r2SCAN run on tetragonal BaGd₂Mn₂O₇ (#136) finished: crystal density = 7.31 g/cm^3, decomposition energy ΔEd (compound minus competing phases) = 4 meV per atom, cohesive energy = 6.02 eV atom⁻¹, density of states at the Fermi energy = 0.09 per eV per atom
r2SCAN+rVV10 run on cubic Lu₃SnC (#221) finished: crystal density = 10.43 g/cm^3, decomposition energy ΔEd (compound minus competing phases) = -134 meV per atom, cohesive energy = 5.79 eV atom⁻¹, density of states at the Fermi energy = 0.40 per eV per atom
r2SCAN run on orthorhombic SrMg₅Au₂ (#71) finished: crystal density = 5.29 g/cm^3, decomposition energy ΔEd (compound minus competing phases) = 13 meV per atom, density of states at the Fermi energy = 0.48 per eV per atom
r2SCAN run on orthorhombic TaAl (#65) finished: crystal density = 10.43 g/cm^3, decomposition energy ΔEd (compound minus competing phases) = 51 meV per atom, cohesive energy = 6.05 eV atom⁻¹, density of states at the Fermi energy = 0.33 per eV per atom
r2SCAN run on tetragonal Pt₅Ge₂ (#123) finished: crystal density = 16.86 g/cm^3, decomposition energy ΔEd (compound minus competing phases) = 59 meV per atom, cohesive energy = 5.47 eV atom⁻¹, density of states at the Fermi energy = 0.13 per eV per atom
r2SCAN run on orthorhombic Sr₂MnAs₂ (#72) finished: crystal density = 4.62 g/cm^3, decomposition energy ΔEd (compound minus competing phases) = -47 meV per atom, cohesive energy = 3.69 eV atom⁻¹
r2SCAN run on orthorhombic La₂Cu₃ (#63) finished: crystal density = 6.93 g/cm^3, cohesive energy = 4.08 eV atom⁻¹, density of states at the Fermi energy = 0.72 per eV per atom
rev-vdW-DF2 run on Zr8Mo15TeO64 (Cm) finished: crystal density = 4.14 g/cm^3, decomposition energy ΔEd (compound minus competing phases) = 24 meV per atom
r2SCAN run on CdZnSi2P4 (I-4) finished: crystal density = 3.70 g/cm^3, decomposition energy ΔEd (compound minus competing phases) = 14 meV per atom, cohesive energy = 3.51 eV atom⁻¹
r2SCAN+rVV10 run on Sr2MgTeO6 (C2/m) finished: crystal density = 5.70 g/cm^3, decomposition energy ΔEd (compound minus competing phases) = -73 meV per atom, cohesive energy = 5.16 eV atom⁻¹
r2SCAN run on Ga2Si3O9 (P63/mcm) finished: crystal density = 3.97 g/cm^3, decomposition energy ΔEd (compound minus competing phases) = 270 meV per atom, cohesive energy = 5.65 eV atom⁻¹
r2SCAN run on tetragonal Ti₂Sn (#140) finished: crystal density = 6.09 g/cm^3, decomposition energy ΔEd (compound minus competing phases) = 192 meV per atom, cohesive energy = 4.40 eV atom⁻¹, density of states at the Fermi energy = 0.38 per eV per atom